Compound; Symmetry; Method; Result
Sr₂YCu₃O₆; P4/mmm; r²SCAN+U; "minimum copper–oxygen bond distance d_min 1.81 Å; minimum yttrium–oxygen bond distance d_min 2.39 Å; minimum strontium–oxygen bond distance d_min 2.73 Å"
C₂₆H₂₄N₂NiO₂S₄; P-1; r²SCAN+rVV10; "minimum hydrogen–carbon bond distance d_min 1.08 Å; minimum nitrogen–carbon bond distance d_min 1.32 Å; distance between nearest carbon atoms 1.36 Å; minimum carbon–oxygen bond distance d_min 1.36 Å; minimum carbon–sulfur bond distance d_min 1.72 Å; minimum nickel–sulfur bond distance d_min 2.18 Å"
Ba₂RhN; P4/mmm; r²SCAN+rVV10; "minimum rhodium–nitrogen bond distance d_min 1.90 Å; minimum barium–nitrogen bond distance d_min 2.83 Å"
HfZr₂Pd₂; P4/mbm; DFT (r2SCAN); "minimum zirconium–palladium bond distance d_min 2.74 Å; minimum hafnium–palladium bond distance d_min 3.01 Å"
B2 MnNi; Pm-3m; DFT (r2SCAN); minimum manganese–nickel bond distance d_min 2.53 Å
Pd₂CrSe₄; P4₁22; DFT (r2SCAN); "minimum palladium–selenium bond distance d_min 2.44 Å; minimum chromium–selenium bond distance d_min 2.52 Å"
Ti₅MnCo₄; P4/mmm; DFT (r2SCAN); "minimum titanium–manganese bond distance d_min 2.55 Å; minimum titanium–cobalt bond distance d_min 2.56 Å"
NiGeAs; Pmn2₁; DFT (r2SCAN); "minimum nickel–arsenic bond distance d_min 2.36 Å; minimum nickel–germanium bond distance d_min 2.39 Å"
FeCoRh₄Ga₂; P4/mmm; DFT (r2SCAN); "minimum iron–rhodium bond distance d_min 2.58 Å; minimum rhodium–gallium bond distance d_min 2.58 Å; minimum cobalt–rhodium bond distance d_min 2.59 Å"
Mg₅FeCl₁₂; C2/m; r²SCAN+U+rVV10; "minimum iron–chlorine bond distance d_min 2.49 Å; minimum magnesium–chlorine bond distance d_min 2.49 Å"
Ta₂VB₆; P6/mmm; DFT (r2SCAN); "distance between nearest boron atoms 1.77 Å; minimum vanadium–boron bond distance d_min 2.31 Å; minimum tantalum–boron bond distance d_min 2.42 Å"
TlSrCrCl₆; P-31c; r²SCAN+U+rVV10; "minimum chromium–chlorine bond distance d_min 2.37 Å; minimum strontium–chlorine bond distance d_min 2.89 Å; minimum thallium–chlorine bond distance d_min 3.13 Å"